DFT-HSE06 predicts that bromine on the tellurium site (site 1 of 3) in Hf5Te8 [C2/m] (1 of 16 replaced) has a mean density of states in a window of roughly ±0.4 eV centred on E_F of 0.371 states/eV per atom.
rev-vdW-DF2 predicts that a neutral vacancy on the platinum sublattice (site 3 of 3) in AlCa2Ga3Pt4 [P-4m2] (simulation box of 30 atoms) has a mean density of states in a window of roughly ±0.4 eV centred on E_F of 0.432 states/eV per atom.
DFT-PBEsol gives a neutral Fe vacancy in Sr3Ag2Fe2O5S2 [I4/mmm] (28-atom cell) (remark: not the ground state) a mean density of states in a window of roughly ±0.4 eV centred on E_F of 0.260 states/eV per atom, a degree of spin polarisation around E_F of -42.48 %, a total magnetic moment per cell of 10.18 μB and a highest spin moment of any atom of 3.023 μB.
DFT-r2SCAN gives AuSbSn [P3m1] a mean density of states in a window of roughly ±0.4 eV centred on E_F of 0.449 states/eV per atom.
DFT-r2SCAN predicts that AcMnOTe2 [C2/m] (remark: not the ground state) has a mean density of states in a window of roughly ±0.4 eV centred on E_F of 0.250 states/eV per atom, a degree of spin polarisation around E_F of 78.26 % and a highest spin moment of any atom of 4.178 μB.
DFT-r2SCAN predicts that Bi substituting for Nb (next to 2 C and 4 N) in Ta2Nb2CN3 [Cm] (25% Bi) has a mean density of states in a window of roughly ±0.4 eV centred on E_F of 0.336 states/eV per atom.
rMS-RPBEl predicts that Zr substituting for La in CaLa2Ag6 [P6/mmm] (1 in 6) has a mean density of states in a window of roughly ±0.4 eV centred on E_F of 0.677 states/eV per atom.
DFT-r2SCAN gives Cu substituting for Ag (next to 5 Ag, 4 Au and 3 In) in Au2Ag3In2 [C2/m] (1 in 12) a mean density of states in a window of roughly ±0.4 eV centred on E_F of 0.252 states/eV per atom.
DFT (LDA) gives a neutral gold-on-aluminum antisite defect in AlAuC2V4 [P-6m2] (simulation box of 32 atoms) a mean density of states in a window of roughly ±0.4 eV centred on E_F of 0.573 states/eV per atom.
MS1 predicts that BiO8Pd6 [Fm-3m] has a mean density of states in a window of roughly ±0.4 eV centred on E_F of 0.208 states/eV per atom.
r2SCAN+SOC predicts that Au4La2LiMgZn4 [C2/m] has a mean density of states in a window of roughly ±0.4 eV centred on E_F of 0.524 states/eV per atom.
DFT-PBEsol gives a neutral W-on-Mo antisite (next to 2 Mo, 4 Ta and 2 W) in TaWMo2 [Imm2] (36-atom cell) a mean density of states in a window of roughly ±0.4 eV centred on E_F of 0.461 states/eV per atom.